Calculated properties

crystal & functional & remark & insulator mass density ρ [g cm⁻³] & insulator's high-frequency relative permittivity ε∞ \\
\hline
amorphous Hf₀.₆Sc₀.₄O₁.₈ on monolayer WSe₂ & r²SCAN & a learned potential made the glass; this method failed its lab check & 7.008 & 4.088 \\
amorphous Hf₀.₆Sr₀.₄O₁.₆ on 4H-SiC & r²SCAN & a learned potential made the glass & 6.787 & 3.455 \\
amorphous Be₀.₆Ta₀.₄O₁.₆ on GaN & r²SCAN & a learned potential made the glass & 5.377 & 3.354 \\
amorphous Ga₀.₈Sc₀.₂O₁.₅ on 4H-SiC & r²SCAN & a learned potential made the glass & 4.606 & 3.448 \\
amorphous P2O5 on monolayer WSe2 & r²SCAN & a learned potential made the glass; this method failed its lab check & 1.923 & 1.993 \\
amorphous Hf0.9Al0.1O1.19N0.51 on Ga2AsP & r²SCAN & a learned potential made the glass; this method failed its lab check & 9.011 & 4.977 \\
amorphous ZrₓSn₁₋ₓO₂ (x = 0.9) on 4H-SiC & r²SCAN & a learned potential made the glass & 5.399 & 4.476 \\
amorphous Ta₀.₈Si₀.₂O₁.₄₆N₀.₆₃ on GaN & r²SCAN & a learned potential made the glass & 6.571 & 4.397 \\
amorphous Mg0.9La0.1O0.64N0.27 on Si & r²SCAN & a learned potential made the glass; this method failed its lab check & 3.330 & 3.867 \\
amorphous MgO on 3C-SiC & r²SCAN & a learned potential made the glass; this method failed its lab check & 2.906 & 2.899 \\
amorphous Pr₀.₆Sc₀.₄O₁.₅ on 4H-SiC & r²SCAN & a learned potential made the glass & 5.393 & 4.099 \\
amorphous La₀.₉Tm₀.₁O₁.₅ on AlGaAs₂ & r²SCAN & a learned potential made the glass; this method failed its lab check & 6.161 & 4.082 \\